First-principles data

crystal & system & method & remark & result \\
\hline
complex of one indium vacancy and 2 hydrogen atoms near the a-HfO2/a-In3GaZn2O8 interface & 3.2 Å deep in a-In3GaZn2O8, measured from interface 1 & HSE06 & one site in one model; this method missed its lab check & isotropic O-17 hyperfine coupling of the atom with the most spin (charge state +2) -50.0 MHz \\
dangling bond on an O atom bonded to two Hf, near the interface between amorphous HfO2 and 1L MoS2 & 1.2 Å deep in a-HfO2, measured from interface 1 & HSE06+D3(BJ) & one site in one model; this method missed its lab check & isotropic O-17 hyperfine coupling of the atom with the most spin (charge state 0) -42.3 MHz \\
an N dangling bond (backed by three Ga) with added H near the interface of SiO2 on the polar faces of Al0.25Ga0.75N & 1.1 Å into the Al0.25Ga0.75N from interface 2, the N face, (000-1), of Al0.25Ga0.75N against SiO2 & HSE06 & one site in one model; this method missed its lab check & isotropic O-17 hyperfine coupling of the atom with the most spin (charge state +1) -48.6 MHz \\
Ga vacancy with added 2 H near the interface of amorphous Al2O3 on amorphous InGa3Zn2O8 & 2.2 Å deep in a-InGa3Zn2O8, measured from interface 1 & HSE06 & one site in one model; this method missed its lab check & isotropic O-17 hyperfine coupling of the atom with the most spin (charge state 0) -44.9 MHz \\
a Ga vacancy with added H near the interface of amorphous Al2O3 on amorphous InGaZnO4 & 2.2 Å into the amorphous InGaZnO4 from interface 1 & HSE06 & one site in one model; the passivant doesn't stay bonded at the defect; its depth differs with its charge; this method missed its lab check & isotropic O-17 hyperfine coupling of the atom with the most spin (charge state +1) -53.3 MHz \\
dangling bond on an O atom bonded to two Hf, near the interface between amorphous HfO2 and 1L WSe2 & 1.6 Å deep in a-HfO2, measured from interface 1 & HSE06+D3(BJ) & one site in one model; this method missed its lab check & isotropic O-17 hyperfine coupling of the atom with the most spin (charge state 0) -45.6 MHz \\
oxygen interstitial close to the amorphous HfO2/amorphous SiO2 interface & d = 0.3 Å from interface 2 into a-HfO2, bonding: 2 O (q = +2), 1 Hf + 1 Si (q = -2) & HSE06 & one site in one model; this method missed its lab check & isotropic O-17 hyperfine coupling of the atom with the most spin (charge state +1) -53.1 MHz \\
oxygen interstitial close to the amorphous HfO2/amorphous InGaZn4O7 interface & d = 1.2 Å from interface 1 into a-HfO2, bonding: 2 O (q = +2), 2 Hf + 1 Zn (q = -2) & HSE06 & one site in one model; this method missed its lab check & isotropic O-17 hyperfine coupling of the atom with the most spin (charge state +1) -57.7 MHz \\